{"formula": "0.25 ML O(fcc)/Ir(111)-(2×2)", "case": "surface Ir atom (bonded to 9 Ir, and to C of the adsorbate; 1.1 Å below the adsorbate-free surface's top heavy atom; one of 2 alike) beside reacted W(CO)6 (split into C4O4W (on Ir and O) and 2 × CO (on Ir)), θ = 0.98 nm⁻²", "xc": "RPBE ΔSCF on r²SCAN+rVV10 geometries", "remark": "its lab check passed, but had no case like this; other products may be lower", "Ir 4f7/2 core-level binding energy (CLBE, Fermi-level reference, aligned to one measured peak) [eV]": 60.98, "XPS chemical shift of Ir 4f7/2 from the substrate component [eV]": 0.17}